First-principles data

Compound, Symmetry, Case, Method, Remark, Surface energy σ [J m⁻²]
HfSiS, "P4/nmm, no. 129", "(100) surface, 3.5 Å film", RPBE, doubtful: it includes the strain energy of another functional's geometry, 0.8
MnP-type PtGe, Pnma, "(100) surface, 8.7 Å film", PET-OMat-S (machine-learned potential), -, 1.1
B1 SrTe, -, "(110) surface, 7.1 Å film", PW91, doubtful: it includes the strain energy of another functional's geometry, 0.6
ScB₂N₃, "C2/m, no. 12", "(100) surface, 15.9 Å film", SevenNet-0 (machine-learned potential), -, 0.5